First-principles data

crystal; system; method; remark; result
clean m-HfO₂(001); "C atom (bonded to 3 H and Ga; one of 2 alike) of intact adsorbed GaMe3, θ = 0.95 nm⁻²"; r2SCAN+rVV10; the surface is metastable, as it has a lower form; "bond length C-H 1.09 Å; bond length C-Ga 1.95 Å; height above the adsorbate-free surface's top heavy atom 2.7 Å"
amorphous Al₂O₃ with a surface OH density of 7.2 nm⁻²; "C atom (in a molecule with no bond to the surface; bonded to 3 H and C; one of 3 alike) of intact adsorbed (2,4-dimethylpentadienyl)(ethylcyclopentadienyl)ruthenium, θ = 0.90 nm⁻²"; r2SCAN+rVV10; "one small patch, and a learned potential made the glass; the surface is metastable, as it has a lower form"; "bond length C-H 1.09 Å; bond length C-C 1.53 Å; height above the adsorbate-free surface's top heavy atom 0.7 Å"
(101)-oriented α-cristobalite SiO₂ with surface concentrations of 2.4 × 10¹⁴ OSi(CH3)3/cm² and 2.4 × 10¹⁴ OH/cm²; "C atom (in C2H2; bonded to H and C, and to Si of the surface) of reacted C2H2 (turned into C3H5 (with CH3 from the slab, on Si)), θ = 0.61 nm⁻²"; r2SCAN+rVV10; "one of several forms of this termination; other products may be lower"; "bond length C-H 1.09 Å; bond length C-C 1.34 Å; bond length C-Si (to the surface) 1.86 Å; height above the adsorbate-free surface's top heavy atom -0.9 Å"
Ru(0001) slab with H adatoms in threefold fcc sites at full monolayer coverage; "C atom (in a molecule with no bond to the surface; bonded to H, 2 C and Hf; one of 5 alike) of intact adsorbed HfCp(NMe2)3, θ = 0.99 nm⁻²"; r2SCAN+rVV10; at best metastable, as a reacted form is lower; "bond length C-H 1.08 Å; shortest bond length C-C 1.41 Å; longest bond length C-C 1.42 Å; bond length C-Hf 2.50 Å; height above the adsorbate-free surface's top heavy atom 5.3 Å"